{"formula": "bismuth oxyselenide (Bi2O2Se)", "sg": "No. 139", "case": "cleavage along the (001) plane, anti-ThCr2Si2-type structure, cut between atomic planes 1.81 Å apart, with Se outermost on one side and Bi on the other", "xc": "DFT (r2SCAN)", "bonds cut per unit area of the cleavage plane [per nm²]": 26.4, "elastic stiffness C′_33 (x′_3 along the plane normal) [GPa]": 127}